## the reaction Ir(acac)(CO)2(g) + 1/2 BH3(g) → Ir(s) + 1/2 BH2OC(CH3)(CHC(CH3)(O))(g) + 2 CHCOH(g) + 1/2 CO2(g), acac: acetylacetonate
ωB97M-V with measured sublimation enthalpies results
remark: this method missed its lab check
ΔH(298 K) of reaction: 3.80 eV